Simulation summary

| Crystal | System | Theory | Remark | Bader charge of Al (ground state) [e] | Bader charge of Al (with the core hole, counting its charge) [e] |
|---|---|---|---|---|---|
| bare (0001) surface of α-Al2O3 | surface Al atom (bonded to 3 O, and to Br of the adsorbate; 0.5 Å above the adsorbate-free surface's top heavy atom) beside reacted HBr (split into Br (on Al) and H (on O)), coverage 0.73 per nm² | r²SCAN on r²SCAN+rVV10 geometries | other products may be lower | 2.45 | 2.80 |